Computed values

When skutterudite rhodium triantimonide is calculated with DFT-PBE, the min. optical phonon freq. at Γ (imag. as negative) is 75.01 cm-1.